First-principles data

the gas-phase dissociative ionization e⁻ + BH(NEtMe) → BH + NEtMe⁺ (rearranged) + 2 e⁻ | CCSD(T)//ωB97X-D3(BJ) (remark: not checked against measurements) | 0 K thermochemical limit for the reaction 9.73 eV
gas-phase dissociative ionization e⁻ + AlCl(NMe3) → AlCl + NMe3⁺ + 2 e⁻ | PBE0-D3(BJ)//ωB97X-D3(BJ) (remark: not checked against measurements) | 0 K thermochemical limit for the reaction 8.22 eV
gas-phase electron-impact dissociative ionization e + ClNO → NCl⁺ + O + 2e | ωB97M-V//ωB97X-D3(BJ) (remark: not checked against measurements) | 0 K thermochemical limit for the reaction 16.08 eV
gas-phase ion-pair formation e⁻ + MoCl3(NCMe) → MoCl2(NCMe)⁺ (rearranged) + Cl⁻ + e⁻, NCMe: acetonitrile | r²SCAN-D4//ωB97X-D3(BJ) (remark: not checked against measurements) | 0 K thermochemical limit for the reaction 6.96 eV
the gas-phase dissociative ionization e⁻ + SiOF(OH) → SiOF + OH⁺ + 2 e⁻ | CCSD(T)//ωB97X-D3(BJ) (remark: not checked against measurements) | 0 K thermochemical limit for the reaction 18.29 eV
gas-phase dissociative ionization e⁻ + Ru(MeCp)(NH2) → Ru(NH2)⁺ + MeCp + 2 e⁻ | r²SCAN-D4//ωB97X-D3(BJ) (remark: not checked against measurements) | 0 K thermochemical limit for the reaction 11.65 eV
the gas-phase dissociative ionization e⁻ + HfF4(NHMe2) → HfF3(NHMe2)⁺ + F + 2 e⁻ | ωB97M-V//ωB97X-D3(BJ) (remark: not checked against measurements) | 0 K thermochemical limit for the reaction 12.52 eV
gas-phase dissociative electron attachment e⁻ + SbH2(tBu) → SbH2⁻ + tBu | B2GP-PLYP-D3(BJ)//ωB97X-D3(BJ) (remark: not checked against measurements) | 0 K thermochemical limit for the reaction 0.81 eV
the gas-phase dissociative electron attachment e⁻ + BeCl → Be + Cl⁻ | CCSD(T)//ωB97X-D3(BJ) (remark: not checked against measurements) | 0 K thermochemical limit for the reaction 0.31 eV
gas-phase dissociative attachment (e + HfCl(OH)2 → OH + HfCl(OH)⁻) | ωB97M-V//ωB97X-D3(BJ) (remark: not checked against measurements) | 0 K thermochemical limit for the reaction 4.75 eV
the gas-phase ion-pair formation e⁻ + ZrCl3(NCO) → ZrCl3⁺ + NCO⁻ + e⁻ | PBE0-D3(BJ)//ωB97X-D3(BJ) (remark: not checked against measurements) | 0 K thermochemical limit for the reaction 9.40 eV
gas-phase dissociative electron attachment e⁻ + Si(CH2SiMe3)(OMe)3 → Si(CH2SiMe3)(OMe)2 + OCH3⁻ | PBE0-D3(BJ)//ωB97X-D3(BJ) (remark: not checked against measurements) | 0 K thermochemical limit for the reaction 3.54 eV